{"formula": "Mg3CTe", "sg": "Pm-3m", "xc": "revTPSS", "calculated bandgap [eV]": 0.77}